Task: estimate the r2SCAN+rVV10+SOC result for PdPtCl6 [R-3].
Answer: ΔE_f -0.60 eV per atom

Task: estimate the r2SCAN+D3(BJ) result for Ti2RuCu [P4/mmm].
Answer: ΔE_f -0.43 eV per atom

Q: What does r²SCAN give for RhPdZnGe [P4mm]?
A: The ΔE_f is -0.41 eV per atom.

Task: estimate the rev-vdW-DF2 result for MgTa3B8 [P6/mmm] (remark: doubtful: it includes the strain energy of another functional's geometry).
Answer: ΔE_f -0.57 eV per atom

Q: What does HSE06 give for SrAg2S2 [P-3m1]?
A: The ΔE_f is -1.03 eV per atom.

Task: estimate the PBEsol+D3(BJ) result for AgCu [Pmma] (remark: doubtful: it includes the strain energy of another functional's geometry).
Answer: ΔE_f 0.11 eV per atom

Q: What does HSE06 give for SrCuSi [I41md]?
A: The ΔE_f is -0.29 eV per atom.

Task: estimate the PET-OMAD-S (machine-learned potential) result for NaAlS2 [P-4m2].
Answer: ΔE_f -1.15 eV per atom

Task: estimate the PBEsol result for Ag2CdVTe4 [I-42m].
Answer: ΔE_f -0.08 eV per atom

Q: What does HSE06 give for LuPd2Si2 [I4/mmm] (remark: doubtful: it includes the strain energy of another functional's geometry)?
A: The ΔE_f is -1.01 eV per atom.

Task: estimate the PET-OMAD-S (machine-learned potential) result for ZnVN2 [R-3m].
Answer: ΔE_f -0.50 eV per atom

Q: What does PBEsol give for Ag3BiTe4 [I-42m]?
A: The ΔE_f is 0.03 eV per atom.